Calculations on a Nb(Rh) center in L12 TaRh₃ in Pm-3m (1 in 24) with rMS-RPBEl yield a mean density of states in a window of roughly ±0.4 eV centred on E_F of 0.576 states/eV per atom.
Calculations on Hf substituting for Ta in TiTa2Ge3Si3 in C2 (25% Hf) with r²SCAN yield a mean density of states in a window of roughly ±0.4 eV centred on E_F of 0.269 states/eV per atom.
With revTPSS, we obtain for Hf₆B₃N₂ in C2/m a mean density of states in a window of roughly ±0.4 eV centred on E_F of 0.380 states/eV per atom.
Calculations on Mo2Ru3Si3Ge2 in P2/m with vdW-DF3-opt1 yield a mean density of states in a window of roughly ±0.4 eV centred on E_F of 0.632 states/eV per atom.
With r²SCAN, we obtain for V2Nb2C3Si in P3m1 a mean density of states in a window of roughly ±0.4 eV centred on E_F of 0.530 states/eV per atom.
With LDA, we obtain for ScTi₇Ni₄ in Cm (far pair) a mean density of states in a window of roughly ±0.4 eV centred on E_F of 1.427 states/eV per atom.
Calculations on a Cr(Zr) center (8-fold site) in Mn5Si3-type Zr₅Si₃ (1 in 20) with r²SCAN yield a mean density of states in a window of roughly ±0.4 eV centred on E_F of 0.526 states/eV per atom.
Calculations on a Ga(Sn) center (site 2 of 2) in Pd₁₅AgSn₄ in P4/mmm (1 in 8) with GGA-PBEsol yield a mean density of states in a window of roughly ±0.4 eV centred on E_F of 0.696 states/eV per atom.
With r²SCAN+rVV10, we obtain for MnRe5Cd2Ge4 in Cmmm (remark: not the ground state) a mean density of states in a window of roughly ±0.4 eV centred on E_F of 0.537 states/eV per atom, a spin polarisation of the electronic states near the Fermi level of -12.82 % and a largest single-site spin moment (m_max) of 3.650 μ_B.
With HSE06, we obtain for a Li(Ti) center in B11 TiAu (1 in 16) a mean density of states in a window of roughly ±0.4 eV centred on E_F of 0.481 states/eV per atom.
With AM05, we obtain for TiNi₆Ga in P4/mmm a mean density of states in a window of roughly ±0.4 eV centred on E_F of 0.828 states/eV per atom.
With LDA, we obtain for A15 V3Pd in Pm-3n a mean density of states in a window of roughly ±0.4 eV centred on E_F of 1.369 states/eV per atom.